Computed values

r²SCAN run on (110) La₂Rh₂Au surface [Cmmm], 11.4-Å-thick slab finished: density of states within about 0.2 eV of the Fermi level = 0.536 states/eV per atom
GGA-PBEsol run on (100) Au₂Zn₂In surface [P4/mbm], 11.7-Å-thick slab finished: density of states within about 0.2 eV of the Fermi level = 0.358 states/eV per atom
GGA-PBEsol run on (001) FeRh₂Al₈ surface [Immm], 10.7-Å-thick slab (remark: not the ground state; doubtful) finished: density of states within about 0.2 eV of the Fermi level = 0.295 states/eV per atom
SG4 run on (101) Ba₅Mg₄Ga surface [P4/mmm], 8.1-Å-thick slab (remark: doubtful) finished: density of states within about 0.2 eV of the Fermi level = 1.176 states/eV per atom
r²SCAN run on (100) BaMg₂Si₂ surface [I4/mmm], 9.2-Å-thick slab finished: density of states within about 0.2 eV of the Fermi level = 0.304 states/eV per atom
GGA-PBEsol run on La₆IrCo [R3̄] finished: density of states within about 0.2 eV of the Fermi level = 1.071 states/eV per atom
r2SCAN+SOC run on IrRh2In3 [Cmmm], (010) surface, 6.6 Å film finished: density of states within about 0.2 eV of the Fermi level = 0.663 states/eV per atom
HSE run on WIrRh, (010) surface slab, ~9 Å thick, indexed on the ordered crystal's axes, outermost Ir replaced by Ru finished: density of states within about 0.2 eV of the Fermi level = 0.830 states/eV per atom
GGA-PBEsol run on Z-phase TaCrN [P4/nmm], (100) surface, 4.5 Å film (remark: doubtful) finished: density of states within about 0.2 eV of the Fermi level = 0.744 states/eV per atom, spin polarisation near the Fermi level = 14.38 %, largest spin moment on one atom = 2.057 μB
r²SCAN run on (010) MnFe₅Al₆ surface [Cmmm], 18.2-Å-thick slab (remark: doubtful: the cells may be in different spin or electronic states, so their differences needn't come from the stated change) finished: density of states within about 0.2 eV of the Fermi level = 0.464 states/eV per atom, spin polarisation near the Fermi level = -25.02 %
TM run on (110) Mg₂AuAg surface [Fm3̄m], 6.9-Å-thick slab (remark: doubtful) finished: density of states within about 0.2 eV of the Fermi level = 0.412 states/eV per atom
DFT-LDA run on Au₂GeBi₂ [P1̄] finished: density of states within about 0.2 eV of the Fermi level = 0.407 states/eV per atom
HISS run on Sc5RhPd4 [P4/mmm] (remark: doubtful: the k-mesh, or the interpolation on it, may be too coarse) finished: density of states within about 0.2 eV of the Fermi level = 0.423 states/eV per atom
r²SCAN run on Ti4CO5 [C2/m] finished: density of states within about 0.2 eV of the Fermi level = 0.385 states/eV per atom
WC run on Y5CuIn4 [P4/mmm], (110) surface, 7.4 Å film finished: density of states within about 0.2 eV of the Fermi level = 0.871 states/eV per atom
BLYP run on SrCaInN [Cmcm], (110) surface, 10.6 Å film finished: density of states within about 0.2 eV of the Fermi level = 0.341 states/eV per atom
GGA-PBEsol run on (101̄0) Mn₃Rh₂Pt surface [P3̄m1], 3.7-Å-thick slab finished: density of states within about 0.2 eV of the Fermi level = 1.282 states/eV per atom, spin polarisation near the Fermi level = 27.73 %, largest spin moment on one atom = 4.033 μB
vdW-DF3-opt2 run on (101̄1) AlB2-type ScB₂ surface [P6/mmm], 17.1-Å-thick slab finished: density of states within about 0.2 eV of the Fermi level = 0.323 states/eV per atom
DFT-LDA run on CaY₃ [P6̄m2] finished: density of states within about 0.2 eV of the Fermi level = 1.898 states/eV per atom, mean Fermi velocity = 1.446 10⁵ m/s
HSE run on (101) YGa₆ surface [P4/nbm], 11.6-Å-thick slab (remark: doubtful) finished: density of states within about 0.2 eV of the Fermi level = 0.225 states/eV per atom
HSE run on (100) CoNi₂Au₃Sn₆ surface [C2/m], 19.0-Å-thick slab finished: density of states within about 0.2 eV of the Fermi level = 0.420 states/eV per atom
TM run on (001) Mg₄YPt₂ surface [P4₂/mnm], 11.1-Å-thick slab (remark: doubtful) finished: density of states within about 0.2 eV of the Fermi level = 0.533 states/eV per atom
HSE run on (100) BaPtSi₃ surface [I4mm], 8.8-Å-thick slab (remark: doubtful) finished: density of states within about 0.2 eV of the Fermi level = 0.297 states/eV per atom
GGA-PBEsol run on Y3Sn7 [Cmmm], (100) surface, 8.7 Å film finished: density of states within about 0.2 eV of the Fermi level = 0.403 states/eV per atom
GGA-PBEsol run on InAuAs2 [C2/m], (010) surface, 7.4 Å film finished: density of states within about 0.2 eV of the Fermi level = 0.349 states/eV per atom
r2SCAN+rVV10 run on (100) Sc₅Co₂In₄ surface [Pbam], 7.5-Å-thick slab finished: density of states within about 0.2 eV of the Fermi level = 0.685 states/eV per atom
r2SCAN+rVV10+SOC run on Pt₂AuSn₄ [R3̄m] finished: density of states within about 0.2 eV of the Fermi level = 0.298 states/eV per atom
MS-PBEl run on Zr₂AlSi₂, (100) surface slab, ~8 Å thick, indexed on the ordered crystal's axes finished: density of states within about 0.2 eV of the Fermi level = 0.498 states/eV per atom
HSE12+SOC run on (100) Hf₂IrSi₂ surface [Immm], 5.6-Å-thick slab finished: density of states within about 0.2 eV of the Fermi level = 0.385 states/eV per atom
BLYP run on RuIr2NiAl4 [P4mm] finished: density of states within about 0.2 eV of the Fermi level = 0.213 states/eV per atom
GGA-PBEsol run on (100) HfNb₂CN₂ surface [I4mm], 9.4-Å-thick slab finished: density of states within about 0.2 eV of the Fermi level = 0.362 states/eV per atom
DFT-LDA run on (111) Ti₃Ga surface [Pm3̄m], 6.9-Å-thick slab finished: density of states within about 0.2 eV of the Fermi level = 2.027 states/eV per atom